When a Cr$_{\mathrm{Ga}}$ center in wurtzite gallium nitride (space group P6$_{3}$mc, #186) is calculated with r2SCAN with HSE06 band edges (remark: such peaks were too low in GaN; this method missed its lab check on levels), the PL band maximum ħω_max for radiative capture of a VBM hole in charge state 0 is 1.78 eV.
We ran r2SCAN with HSE06 band edges + a polaron self-interaction correction on a Be$_{\mathrm{Si}}$ center in sinoite (disilicon dinitride oxide) (remark: an unsure finite-size correction; a charge may not be stable; such peaks were too low in GaN) and found that its emission peak energy for radiative electron capture in charge state -1 is 2.94 eV.
We ran r2SCAN with HSE06 band edges on an As$_{\mathrm{O}}$ center in cubic magnesium oxide (MgO) (space group Fm-3m, #225) (remark: such peaks were too low in GaN; this method missed its lab check on levels) and found that its PL band maximum ħω_max for radiative capture of a VBM hole in charge state -1 is 2.54 eV.
We ran r2SCAN with HSE06 band edges on a Si$_{\mathrm{i}}$ center in α-quartz germanium dioxide (remark: a lower state may be missing; an unsure finite-size correction; a charge may not be stable; the guest may have taken a host atom's site; such peaks were too low in GaN) and found that its emission peak energy for radiative electron capture in charge state +3 is 2.81 eV.
We ran r2SCAN with HSE06 band edges on a Sn$_{\mathrm{Cu}}$ center in cuprite cuprous oxide (remark: such peaks were too low in GaN) and found that its PL band maximum ħω_max for radiative capture of a VBM hole in charge state 0 is 1.40 eV.
We ran r2SCAN with HSE06 band edges on an As$_{\mathrm{i}}$ center in bixbyite yttrium oxide (remark: a lower state may be missing; such peaks were too low in GaN) and found that its PL band maximum ħω_max for radiative capture of a VBM hole in charge state -1 is 1.61 eV.
We ran r2SCAN with HSE06 band edges on a Zn$_{\mathrm{i}}$ center in B3 aluminum arsenide (remark: a lower state may be missing; such peaks were too low in GaN) and found that its PL band maximum ħω_max for radiative capture of a VBM hole in charge state 0 is 1.08 eV.
We ran r2SCAN with HSE06 band edges on Zr on Al's site in alpha-Al2O3 (space group R-3c) (remark: such peaks were too low in GaN; this method missed its lab check on levels) and found that its PL band maximum ħω_max for radiative capture of a VBM hole in charge state 0 is 5.09 eV.
We ran r2SCAN with HSE06 band edges on a Ce-on-Pb substitution in Pb2ZrTiO6 (space group No. 160) (on the 3a site with 9 O neighbours at a mean 2.77 Å) (remark: such peaks were too low in GaN; not checked against measurements) and found that its emission peak energy for radiative electron capture in charge state +2 is 1.40 eV.
When a Ru$_{\mathrm{i}}$ center in anatase (titanium dioxide) is calculated with r2SCAN with HSE06 band edges (remark: a lower state may be missing; an unsure finite-size correction; the guest may have taken a host atom's site; such peaks were too low in GaN), the emission peak energy for radiative electron capture in charge state +5 is 1.19 eV.
We ran r2SCAN with HSE06 band edges on In on Sc's site in cubic Sc2O3 (space group Ia-3) (on the 8a site with 6 O neighbours at a mean 2.12 Å) (remark: such peaks were too low in GaN) and found that its PL band maximum ħω_max for radiative capture of a VBM hole in charge state -2 is 3.45 eV.
When Fe on In's site in InAl7N8 (space group Cm) (an ordered alloy) is calculated with r2SCAN with HSE06 band edges (remark: such peaks were too low in GaN; this method missed its lab check on levels), the emission peak energy for radiative electron capture in charge state +1 is 3.06 eV.
We ran r2SCAN with HSE06 band edges on an O$_{\mathrm{As}}$ center in cubic gallium arsenide (remark: a charge may not be stable; such peaks were too low in GaN; this method missed its lab check on levels) and found that its PL band maximum ħω_max for radiative capture of a VBM hole in charge state 0 is 0.50 eV.
We ran r2SCAN+rVV10 with HSE06 band edges on a Mn$_{\mathrm{i}}$ center in tungstenite (tungsten disulfide) (space group P6$_{3}$/mmc, #194) (remark: a lower state may be missing; a charge may not be stable; such peaks were too low in GaN) and found that its PL band maximum ħω_max for radiative capture of a VBM hole in charge state +1 is 0.95 eV.
When a Bi$_{\mathrm{Zr}}$ center in triclinic HZO (HfZrO$_{4}$) (space group P-1, #2) (alloy with an ordered atomic arrangement) is calculated with r2SCAN with HSE06 band edges (remark: such peaks were too low in GaN; this method missed its lab check on levels), the emission peak energy for radiative electron capture in charge state +1 is 2.47 eV.
When a B$_{\mathrm{i}}$ center in wurtzite aluminum nitride is calculated with r2SCAN with HSE06 band edges (remark: a lower state may be missing; such peaks were too low in GaN), the emission peak energy for radiative electron capture in charge state +2 is 1.63 eV.